First-principles data

Q: What does LAK on r²SCAN geometries give for an In atom (bonded to 6 O; 2.71 Å from the defect) at interstitial H (charge -1; as a hydroxyl; nearest metals Zn at 2.4 Å, Zn at 2.6 Å, In at 2.7 Å, In at 2.8 Å and In at 2.8 Å) in In-Zn-O in the amorphous phase (In:Zn at. ratio 2:1) (remark: such values missed their lab check, which had only other elements; a learned potential made the glass; it may ionize in a larger cell; metals trap two of the electrons, and in HSE06 such forms are almost never as stable as charge +1)?
A: The ¹¹⁵In nuclear quadrupole coupling constant (C_Q) is 164 MHz.

Task: estimate the r²SCAN result for an In atom (bonded to 4 O; 2.86 Å from the defect) at an O vacancy (charge +2; the missing O was bonded to 1 In and 2 Ga; nearest metals Ga at 2.2 Å, Ga at 2.4 Å, Ga at 2.8 Å, Ga at 2.8 Å and In at 2.9 Å) in In-Ga-O in the amorphous phase (In:Ga at. ratio 1:5) (remark: such values missed their lab check, which had only other elements; a learned potential made the glass).
Answer: ¹¹⁵In nuclear quadrupole coupling constant (C_Q) -371 MHz and quadrupolar asymmetry parameter ηQ 0.89

Q: What does HSE06 on r²SCAN geometries give for an In atom (bonded to 6 O; 2.81 Å from the defect) at interstitial H (charge -1; as H on metal; nearest metals Zn at 1.7 Å, Zn at 2.0 Å, In at 2.0 Å, In at 2.8 Å and Zn at 3.3 Å) in In-Zn-O in the amorphous phase (In:Zn at. ratio 1:2) (remark: such values missed their lab check, which had only other elements; a learned potential made the glass; it may ionize in a larger cell; usually not the lowest form at this charge)?
A: The ¹¹⁵In nuclear quadrupole coupling constant (C_Q) is -103 MHz.

Task: estimate the HSE06 on r²SCAN geometries result for an In atom (bonded to 5 O and 1 H; to 6 O without the defect; 2.23 Å from the defect) at an O vacancy holding one H (charge +1; as H on metal; the missing O was bonded to 2 In and 1 Ga; nearest metals Ga at 2.0 Å, In at 2.1 Å, In at 2.2 Å, In at 3.4 Å and In at 3.6 Å) in In-Ga-O in the amorphous phase (In:Ga at. ratio 2:1) (remark: such values missed their lab check, which had only other elements; a learned potential made the glass; includes a lasting rearrangement of the glass; the sign means little, as η is near 1).
Answer: ¹¹⁵In nuclear quadrupole coupling constant (C_Q) -119 MHz

Q: What does LAK on r²SCAN geometries give for an In atom (bonded to 6 O; 3.83 Å from the defect) at interstitial H (charge -1; as H on metal; nearest metals Ga at 1.7 Å, Zn at 1.8 Å, Ga at 2.7 Å, Ga at 3.1 Å and In at 3.2 Å) in amorphous multicomponent oxide with In, Ga and Zn cations in a mole ratio of 2:3:1 (remark: such values missed their lab check, which had only other elements; a learned potential made the glass; usually not the lowest form at this charge)?
A: The ¹¹⁵In nuclear quadrupole coupling constant (C_Q) is 225 MHz.

Task: estimate the r²SCAN result for an In atom (bonded to 6 O; to 5 O without the defect; 3.95 Å from the defect) at an O vacancy with one H 4.1 Å away (charge +1; as H on metal; the missing O was bonded to 4 In; the metals nearest to the vacant site are In at 2.2 Å, In at 2.3 Å, In at 2.5 Å, In at 2.7 Å and Zn at 2.9 Å) in In-Zn-O in the amorphous phase (In:Zn at. ratio 5:1) (remark: such values missed their lab check, which had only other elements; a learned potential made the glass).
Answer: ¹¹⁵In nuclear quadrupole coupling constant (C_Q) 252 MHz and quadrupolar asymmetry parameter ηQ 0.20

Task: estimate the LAK on r²SCAN geometries result for an In atom (bonded to 6 O; 2.85 Å from the defect) at an O vacancy with one H 3.0 Å away (charge +1; as H on metal; the missing O was bonded to 2 In and 2 Ga; the metals nearest to the vacant site are In at 2.2 Å, Ga at 2.4 Å, Ga at 2.4 Å, In at 2.8 Å and Ga at 3.4 Å) in amorphous In-Ga oxide (In:Ga = 1:1) (remark: such values missed their lab check, which had only other elements; a learned potential made the glass).
Answer: ¹¹⁵In nuclear quadrupole coupling constant (C_Q) -299 MHz

Q: What does r²SCAN with semicore states give for an In atom (bonded to 4 O at 2.09 to 2.13 Å) in non-crystalline In2O3 (defect-free, melt-quenched sample 6) (remark: such values missed their lab check, which had only other elements; a learned potential made the glass; the sign means little, as η is near 1)?
A: The ¹¹⁵In nuclear quadrupole coupling constant (C_Q) is -305 MHz.

Q: What does LAK on r²SCAN geometries give for an In atom (bonded to 6 O at 2.04 to 2.58 Å) in amorphous multicomponent oxide with In, Ga and Zn cations in a mole ratio of 1:4:1 (defect-free, melt-quenched sample 7) (remark: such values missed their lab check, which had only other elements; a learned potential made the glass)?
A: The ¹¹⁵In nuclear quadrupole coupling constant (C_Q) is -215 MHz.

Task: estimate the LAK on r²SCAN geometries result for an In atom (bonded to 5 O and 1 H; to 5 O without the defect; 2.10 Å from the defect) at interstitial H (charge -1; as H on metal; nearest metals Ga at 1.8 Å, In at 2.1 Å, Ga at 2.5 Å, Zn at 2.6 Å and Ga at 2.6 Å) in amorphous multicomponent oxide with In, Ga and Zn cations in a mole ratio of 1:3:2 (remark: such values missed their lab check, which had only other elements; a learned potential made the glass; usually not the lowest form at this charge).
Answer: ¹¹⁵In nuclear quadrupole coupling constant (C_Q) 279 MHz

Q: What does LAK on r²SCAN geometries give for an In atom (bonded to 5 O at 2.07 to 2.26 Å) (the lower in coupling of 2 such) in amorphous In-Ga oxide (In:Ga = 3:1) (defect-free, quenched sample 8) (remark: such values missed their lab check, which had only other elements; a learned potential made the glass)?
A: The ¹¹⁵In nuclear quadrupole coupling constant (C_Q) is -198 MHz.

Task: estimate the r²SCAN result for an In atom (bonded to 6 O; 3.74 Å from the defect) at interstitial H (charge +1; as a hydroxyl; nearest metals Ga at 2.4 Å, Zn at 2.4 Å, Zn at 2.6 Å, In at 2.6 Å and In at 2.7 Å) in amorphous multicomponent oxide with In, Ga and Zn cations in a mole ratio of 3:2:1 (remark: such values missed their lab check, which had only other elements; a learned potential made the glass).
Answer: ¹¹⁵In nuclear quadrupole coupling constant (C_Q) -170 MHz and quadrupolar asymmetry parameter ηQ 0.68

Task: estimate the HSE06 on r²SCAN geometries result for an In atom (neighbours O at 2.06, 2.12, 2.18, 2.31 and 2.63 Å; H at 1.76 Å; nearest metal Ga at 3.12 Å; 1.76 Å from the defect) at an O vacancy with two H 2.2 and 4.7 Å away (charge +2; as one H on metal and a hydroxyl; the missing O was bonded to 2 In, 1 Ga and 1 Zn; the metals nearest to the vacant site are Zn at 2.0 Å, Ga at 2.1 Å, In at 2.5 Å, In at 2.9 Å and Ga at 3.2 Å) in amorphous In-Ga-Zn oxide (In:Ga:Zn = 1:2:1) (remark: such values missed their lab check, which had only other elements; a learned potential made the glass).
Answer: ¹¹⁵In nuclear quadrupole coupling constant (C_Q) -362 MHz and quadrupolar asymmetry parameter ηQ 0.49

Task: estimate the r²SCAN with semicore states result for an In atom (bonded to 5 O at 2.06 to 2.26 Å) in amorphous In-Ga-Zn oxide (In:Ga:Zn = 3:1:1) (defect-free, quenched sample 5) (remark: such values missed their lab check, which had only other elements; a learned potential made the glass; the sign means little, as η is near 1).
Answer: ¹¹⁵In nuclear quadrupole coupling constant (C_Q) 185 MHz

Q: What does HSE06 on r²SCAN geometries give for an In atom (with a share of the trapped electrons; neighbours O at 2.08, 2.10 and 2.12 Å; nearest metal Zn at 2.56 Å; 5.11 Å from the defect) at interstitial H (charge -1; as a hydroxyl; nearest metals Zn at 2.6 Å, Zn at 2.7 Å, In at 2.7 Å, Ga at 3.0 Å and Zn at 3.2 Å) in amorphous multicomponent oxide with In, Ga and Zn cations in a mole ratio of 2:1:2 (remark: such values missed their lab check, which had only other elements; a learned potential made the glass; it may ionize in a larger cell; metals trap two of the electrons, and in HSE06 such forms are almost never as stable as charge +1; includes a lasting rearrangement of the glass)?
A: The ¹¹⁵In nuclear quadrupole coupling constant (C_Q) is -284 MHz and the quadrupolar asymmetry parameter ηQ is 0.15.

Q: What does r²SCAN with semicore states give for an In atom (bonded to 5 O at 2.06 to 2.17 Å) in amorphous In-Ga-Zn oxide (In:Ga:Zn = 10:1:1) (defect-free, quenched sample 5) (remark: such values missed their lab check, which had only other elements; a learned potential made the glass; the sign means little, as η is near 1)?
A: The ¹¹⁵In nuclear quadrupole coupling constant (C_Q) is 250 MHz.

Q: What does r²SCAN give for an In atom (bonded to 6 O; 3.87 Å from the defect) at an O vacancy holding one H (charge -1; as H on metal; the missing O was bonded to 4 In; nearest metals In at 1.8 Å, In at 2.1 Å, In at 2.5 Å, In at 2.5 Å and Ga at 3.4 Å) in amorphous multicomponent oxide with In, Ga and Zn cations in a mole ratio of 4:1:1 (remark: such values missed their lab check, which had only other elements; a learned potential made the glass; it may ionize in a larger cell; metals trap two of the electrons, and in HSE06 such forms are almost never as stable as charge +1)?
A: The ¹¹⁵In nuclear quadrupole coupling constant (C_Q) is -120 MHz and the quadrupolar asymmetry parameter ηQ is 0.49.

Q: What does HSE06 on r²SCAN geometries give for an In atom (bonded to 6 O; 3.68 Å from the defect) at an O vacancy holding one H (charge -1; as H on metal; the missing O was bonded to 2 In and 1 Ga; nearest metals Ga at 1.6 Å, In at 1.7 Å, In at 2.4 Å, Zn at 3.3 Å and Zn at 3.7 Å) in amorphous multicomponent oxide with In, Ga and Zn cations in a mole ratio of 5:1:6 (remark: such values missed their lab check, which had only other elements; a learned potential made the glass; it may ionize in a larger cell; metals trap two of the electrons, and in HSE06 such forms are almost never as stable as charge +1)?
A: The ¹¹⁵In nuclear quadrupole coupling constant (C_Q) is -214 MHz.

Task: estimate the LAK on r²SCAN geometries result for an In atom (neighbours O at 2.15, 2.19, 2.19, 2.24 and 2.38 Å; H at 1.85 Å; nearest metal Ga at 3.10 Å; 1.85 Å from the defect) at an O vacancy holding one H (charge -1; as H on metal; the missing O was bonded to 1 In and 2 Zn; nearest metals Zn at 1.6 Å, Zn at 1.8 Å, In at 1.8 Å, Zn at 2.8 Å and In at 2.9 Å) in amorphous multicomponent oxide with In, Ga and Zn cations in a mole ratio of 1:1:4 (remark: such values missed their lab check, which had only other elements; a learned potential made the glass; metals trap two of the electrons, and in HSE06 such forms are almost never as stable as charge +1; the sign means little, as η is near 1).
Answer: ¹¹⁵In nuclear quadrupole coupling constant (C_Q) 248 MHz and quadrupolar asymmetry parameter ηQ 0.96

Q: What does HSE06 on r²SCAN geometries give for an In atom (bonded to 6 O; 3.33 Å from the defect) at two interstitial H from a split H2 (charge 0; as one H on metal and a hydroxyl; the metals nearest to either H are Zn at 1.6 Å, Ga at 2.4 Å, Zn at 2.5 Å, Ga at 2.6 Å and Zn at 2.7 Å) in underdense amorphous InGaZnO4 of density 5.53 g/cm³ (remark: such values missed their lab check, which had only other elements; a learned potential made the glass)?
A: The ¹¹⁵In nuclear quadrupole coupling constant (C_Q) is 145 MHz.

Q: What does r²SCAN give for an In atom (bonded to 5 O; 3.17 Å from the defect) at interstitial H (charge -1; as a hydroxyl; nearest metals Zn at 2.4 Å, Zn at 2.5 Å, Zn at 2.7 Å, Zn at 2.8 Å and In at 2.8 Å) in amorphous In-Zn oxide (In:Zn = 1:5) (remark: such values missed their lab check, which had only other elements; a learned potential made the glass; it may ionize in a larger cell; metals trap two of the electrons, and in HSE06 such forms are almost never as stable as charge +1; includes a lasting rearrangement of the glass)?
A: The ¹¹⁵In nuclear quadrupole coupling constant (C_Q) is -217 MHz and the quadrupolar asymmetry parameter ηQ is 0.52.

Q: What does r²SCAN with semicore states give for an In atom (bonded to 5 O at 2.06 to 2.19 Å) in In-Ga-O in the amorphous phase (In:Ga at. ratio 1:2) (defect-free, melt-quenched sample 5) (remark: such values missed their lab check, which had only other elements; a learned potential made the glass)?
A: The ¹¹⁵In nuclear quadrupole coupling constant (C_Q) is -184 MHz.